With PBE0, we obtain for a complex of lithium at an interstitial site and substitutional magnesium on the hafnium site in baddeleyite-type HfO<sub>2</sub> (remark: at or just beyond a band edge in HSE06) a transition level above valence band (-1/-2) of 6.21 eV and a transition level below conduction band (-1/-2) of 0.24 eV.
Calculations on a complex of substitutional nitrogen on the oxygen site and substitutional beryllium on the gallium site in beta-Ga<sub>2</sub>O<sub>3</sub> with r²SCAN (remark: Be_Ga–N_O(+2) has rearranged away from the named sites; the host may rearrange around Be_Ga–N_O(+2); the host may rearrange around Be_Ga–N_O(+3)) yield a transition level above valence band (+3/+2) of 0.30 eV.
Calculations on the oxygen self-interstitial in ordered Mg<sub>0.5</sub>Zn<sub>0.5</sub>O (#26) with r²SCAN with HSE06 band edges (remark: further charges may be stable) yield a transition level above valence band (+1/0) of 0.71 eV, a transition level below conduction band (+1/0) of 3.15 eV, a transition level above valence band (0/-2) of 3.03 eV and a transition level below conduction band (0/-2) of 0.83 eV.
With r²SCAN with HSE06 band edges, we obtain for the oxygen self-interstitial in reidite (ZrSiO<sub>4</sub>) a transition level above valence band (+2/+1) of 0.62 eV, a transition level below conduction band (+2/+1) of 5.36 eV, a transition level above valence band (+1/0) of 1.20 eV, a transition level below conduction band (+1/0) of 4.78 eV, a transition level above valence band (0/-2) of 3.10 eV and a transition level below conduction band (0/-2) of 2.88 eV.
Calculations on a complex of substitutional tantalum on the zirconium site and substitutional gallium on the zirconium site in baddeleyite (ZrO<sub>2</sub>) with HSE06 yield a transition level above valence band (+1/0) of 0.55 eV, a transition level below conduction band (+1/0) of 4.65 eV, a transition level above valence band (0/-1) of 4.81 eV and a transition level below conduction band (0/-1) of 0.40 eV.
Calculations on C on O's site in monoclinic Y2O3 (C2/m) (site 2a at 0 0 0) with r²SCAN with HSE06 band edges yield a transition level above valence band (+4/+3) of 2.25 eV, a transition level below conduction band (+4/+3) of 3.36 eV, a transition level above valence band (0/-1) of 2.92 eV, a transition level below conduction band (0/-1) of 2.68 eV, a transition level above valence band (-1/-2) of 3.64 eV and a transition level below conduction band (-1/-2) of 1.97 eV.
With r²SCAN+rVV10 with HSE06 band edges, we obtain for substitutional aluminum on the scandium site in scandium iodide ScI<sub>3</sub> (#148) a transition level above valence band (+1/0) of 0.16 eV, a transition level below conduction band (+1/0) of 2.88 eV, a transition level above valence band (0/-1) of 2.67 eV and a transition level below conduction band (0/-1) of 0.37 eV.
With r²SCAN with HSE06 band edges, we obtain for the aluminum self-interstitial in defect chalcopyrite HgAl<sub>2</sub>Se<sub>4</sub> (remark: further charges may be stable) a transition level above valence band (+3/+1) of 2.12 eV and a transition level below conduction band (+3/+1) of 0.29 eV.
With r²SCAN with HSE06 band edges, we obtain for substitutional erbium on the barium site in BaZr(BO<sub>3</sub>)<sub>2</sub> (#148) (remark: 4f levels left out) a transition level above valence band (+1/0) of 4.74 eV and a transition level below conduction band (+1/0) of 1.32 eV.
Calculations on a carbon vacancy defect in 8H-SiC (on the 2b lattice site, (x, y, z) = (1/3, 2/3, 0.22)) with HSE06 yield a transition level above valence band (+2/+1) of 1.68 eV, a transition level below conduction band (+2/+1) of 0.97 eV, a transition level above valence band (+1/0) of 1.78 eV and a transition level below conduction band (+1/0) of 0.87 eV.
With HSE06, we obtain for S vacancy in Ca2Sb2S5 (P21/c) (site 4e at 0.5 0.01 0.65) (remark: further charges may be stable) a transition level above valence band (+2/0) of 0.87 eV and a transition level below conduction band (+2/0) of 1.27 eV.
With r²SCAN with HSE06 band edges, we obtain for a tungsten vacancy defect in aluminum tungsten oxide AlWO<sub>4</sub> (#12) (remark: further charges may be stable) a transition level above valence band (+2/-2) of 1.45 eV and a transition level below conduction band (+2/-2) of 0.89 eV.